DFT results

Crystal  Symmetry  Functional  Bulk modulus K [GPa]
KCd(NO2)3  R3  r²SCAN+rVV10  39